Calculated properties

* amorphous In-Ga-Zn-O (In:Ga:Zn = 1:2:1), O atom (bonded to 1 In, 1 Ga and 1 Zn; 2.91 Å from the defect) at an O vacancy holding two H (charge +2; as one H on metal and a hydroxyl; the missing O was bonded to 1 Ga and 3 Zn; nearest metals Zn at 1.8 Å, Zn at 1.9 Å, Zn at 2.1 Å, Ga at 2.4 Å and In at 3.4 Å): r²SCAN (remark: such values missed their lab check; a learned potential made the glass) ¹⁷O quadrupole coupling constant (C_Q) 4.91 MHz, electric-field-gradient (EFG) asymmetry η 0.07
* polar Pca2₁ phase of ZrO2 with 12.5 cat.% Gd and 12.5 cat.% Nb, cell and ions relaxed to zero stress, single Zr24Gd4Nb4O64 SQS cell: r2SCAN+rVV10 effective coordination number (ECN) of Gd 6.7, average length of bonds to Gd 2.291 Å, effective coordination number (ECN) of Zr 6.6, average length of bonds to Zr 2.147 Å, effective coordination number (ECN) of Nb 6.1, average length of bonds to Nb 2.029 Å
* wurtzite AlN co-doped with Ca (8.33% of cation sites) and Ta (4.17% of cation sites), cell and ions relaxed to zero stress, one Al42Ca4Ta2N48 SQS cell, single ferroelectric domain: GGA-PBEsol (remark: not checked against measurements) piezoelectric stress constant e33 1.77 C/m2, piezoelectric stress constant e31 -0.62 C/m2, piezoelectric stress constant e15 -0.35 C/m2, clamped-film piezoelectric coefficient e31,f -1.36 C/m2
* TiI4* on Si-terminated C54-TiSi2(111): RPBE//rev-vdW-DF2 (remark: the same calculation in rev-vdW-DF2 missed its lab check; some starts fell apart, so it may be short-lived) adsorption energy (negative values indicate binding) 0.15 eV, E_form (ref. Ti(s), HI(g), H2(g)) -4.22 eV
* TiB2 (#191), slip along [0001] on the (11-20) plane, interplanar spacing 1.51 Å at the slip plane: LDA on r2SCAN geometries (remark: not checked against measurements) unstable stacking fault energy γ_usf with relaxation only normal to the slip plane 4978 mJ/m²
* Ta2N (P-31m), Mn on Ta's site, rich limits set by the pure elements or spontaneous vacancies, ignoring other compounds: PBEsol on r2SCAN geometries (remark: not checked against measurements) E_sol(Mn), Ta-rich, μ_Mn = E_bulk(Mn) 1.74 eV, E_sol(Mn), N-rich, μ_Mn = E_bulk(Mn) 0.16 eV
* pristine MgO(100), etch step COF2(g) → COF (on 1 Mg and 1 O) + F (on 2 Mg) (COF2 breaking its C-F bond), 1.41 nm² surface cell: rev-vdW-DF2//r2SCAN+rVV10 (remark: not checked against measurements; the product is barely a minimum) E(product) − E(separated reactants) -0.66 eV
* acetone adsorbed on bare β-Mo2N(001), coverage 0.69 × 10¹⁴ cm⁻², molecular state: r2SCAN+rVV10 (remark: the surface is metastable, as it has a lower form) sum of the net atomic Bader charges over the adsorbate -0.96 e, ΔΦ_ads -0.10 eV